Computed values

According to DFT (r2SCAN), Cu substituting for Mo in La2MoO6 (I41/acd) (1 in 4) has a total spin moment per cell of 5 μ_B and a maximum site-projected spin moment of 1.050 μ_B.
At the DFT-PBEsol level, a Pd atom occupying an Ir lattice site (Pd_Ir) (site 1 of 3) in AgCuIr3Ru5 (P3m1, #156) (11.1% Pd) (remark: doubtful) shows a total spin moment per cell of 1.364 μ_B.